Calculated properties

t-hafnium oxide, vanadium substitutional on hafnium; hybrid DFT (HSE06) (remark: less sure for a partly filled d or f shell; a charge may not be stable; the host's gap may be too narrow; this method missed its lab check); transition level above valence band (+1/0): 2.62 eV; transition level below conduction band (+1/0): 3.72 eV; transition level above valence band (0/-1): 2.83 eV; transition level below conduction band (0/-1): 3.51 eV
α-Al2O3 in R-3c, Hf on Al's site next to a vacancy of Al, charge +1, spin 3/2, about C1 symmetry, nucleus: Al with 6 O at 1.83 to 1.96 Å, 3.71 Å from the atom with the most spin; DD-PBE0 on HSE06 geometries (remark: the ground state is unsure; the isotropic part lacks core polarization); isotropic ²⁷Al hyperfine coupling a: -12.8 MHz; axial ²⁷Al hyperfine coupling b (A∥ = a + 2b): -0.42 MHz